DFT results

When the (11-20) surface of Ca2Mg2Cu (R-3m, #166) (10.4 Å film) is calculated with PBEsol, the E_vac − EF is 3.34 eV.
We ran LDA on a two-dimensional crystal of GaAl3N3Sb (remark: doubtful) and found that its E_vac − EF is 4.81 eV.
When the (010) surface of Ru2AgCu3 (Amm2) (3.8 Å film) is calculated with r2SCAN, the E_vac − EF is 4.38 eV.
When the (110) surface of SrCa2Au (P4mm) (5.3 Å film) is calculated with r²SCAN+SOC, the E_vac − EF is 2.61 eV.
When the (11-20) surface of V4InC2Sb (P-6m2, #187) (4.6 Å film) is calculated with HISS, the E_vac − EF is 4.25 eV.
When the (0001) surface of Ca2Pd6Sn (P-3m1, #164) (6.0 Å film) is calculated with r²SCAN+D3(BJ)+SOC, the E_vac − EF is 4.33 eV.
When a (0001)-oriented film of barium (Ba) (about 14 Å thick, with Eu for the outermost Ba) is calculated with PBEsol, the E_vac − EF is 2.57 eV.
When the (110) surface of Nb5Mo3 (P4/mmm, #123) (6.8 Å film) is calculated with PBEsol, the E_vac − EF is 4.63 eV.
When the (100) surface of NbFe4B2 (Cmmm) (5.0 Å film) is calculated with PBEsol, the E_vac − EF is 4.80 eV.
We ran HSE06 on a (10-10)-oriented film of WRu5 (about 8 Å thick ({11-20} on the underlying hexagonal axes), with Cu for the outermost Ru) and found that its E_vac − EF is 4.98 eV.
When the (100) surface of TaIrNiZn (I-4m2) (7.8 Å film) is calculated with HSE06, the E_vac − EF is 4.70 eV.
When the (110) surface of Nb5Mo (P4/mmm, #123) (4.6 Å film) is calculated with HSE06, the E_vac − EF is 4.46 eV.
We ran WC on the (100) surface of Zr2TaGe2 (P4/mbm, #127) (3.5 Å film) and found that its E_vac − EF is 3.97 eV.
When a sheet of Sb2CrS6 (C2/m) (2 layers) is calculated with r2SCAN, the E_vac − EF is 5.56 eV.
We ran PBEsol on the (110) surface of Nb8Ni (I4/mmm) (6.8 Å film) and found that its E_vac − EF is 4.71 eV.
We ran PBEsol on the (100) surface of RhPd5 (Cmmm, #65) (7.7 Å film) and found that its E_vac − EF is 5.24 eV.
We ran r2SCAN on the (110) surface of Zr3Fe2Ir (P4/mmm, #123) (4.5 Å film) and found that its E_vac − EF is 3.74 eV.
We ran HSE06 on the (001) surface of Y3Cu2Zn4 (C2/m, #12) (7.6 Å film) and found that its E_vac − EF is 3.62 eV.
We ran r2SCAN on the (001) surface of CrNiP (Pnma, #62) (10.0 Å film) (remark: not the ground state; doubtful) and found that its E_vac − EF is 4.24 eV.
We ran BEEF-vdW on the (0001) surface of D019 TiCo3 (8.2 Å film) (remark: doubtful) and found that its E_vac − EF is 4.96 eV.
We ran r2SCAN on a (101)-oriented film of EuRu2As2 (about 8 Å thick, with Si for the outermost As) and found that its E_vac − EF is 4.68 eV.
We ran MS1 on the (110) surface of Hf2MoPd (P4/mmm, #123) (7.0 Å film) and found that its E_vac − EF is 4.17 eV.
When the (010) surface of Ca3Pt4Ga2 (C2/m, #12) (4.2 Å film) is calculated with WC, the E_vac − EF is 3.21 eV.
We ran r²SCAN+SOC on the (110) surface of ScHfAg4 (P4/mmm, #123) (9.9 Å film) and found that its E_vac − EF is 4.33 eV.
We ran PBEsol on the (101) surface of MgZr3Co2 (P4/mmm, #123) (8.8 Å film) and found that its E_vac − EF is 3.89 eV.
We ran HSE06 on the (11-20) surface of CaYPt4In2 (P-6m2, #187) (9.1 Å film) and found that its E_vac − EF is 3.86 eV.
We ran HSEsol on the (110) surface of Pt2Au (I4/mmm, #139) (5.9 Å film) and found that its E_vac − EF is 5.62 eV.
We ran PBEsol+D3(BJ) on the (0001) surface of Mg4Zn3 (P63/m, #176) (9.2 Å film) and found that its E_vac − EF is 3.89 eV.
We ran HSE06 on a (110)-oriented film of Sc2CuS (about 10 Å thick (on the ordered crystal's own axes), with Y for the outermost Sc) and found that its E_vac − EF is 2.82 eV.
We ran r2SCAN on the (010) surface of HfNbN2 (Pbcm, #57) (10.5 Å film) and found that its E_vac − EF is 3.55 eV.
We ran PBEsol on the (111) surface of SmTl3 (Pm-3m, #221) (5.5 Å film) and found that its E_vac − EF is 3.50 eV.
We ran r²SCAN+rVV10 on the (110) surface of Sr4Mg3Zn2 (C2/m, #12) (12.8 Å film) and found that its E_vac − EF is 2.60 eV.